Computed values

m-hafnium oxide, complex formed by La incorporated on the Hf sublattice and Ta incorporated on the Hf sublattice, charge -1, spin 1/2, about C1 symmetry, nucleus: Hf with 7 O at 2.06 to 2.26 Å, 3.41 Å from the atom with the most spin
functional: HSE06
remark: hardly checked against measurements for such a metal; the isotropic part lacks core polarization
isotropic ¹⁷⁷Hf hyperfine coupling a: 8.02 MHz
axial ¹⁷⁷Hf hyperfine coupling b (A∥ = a + 2b): 0.29 MHz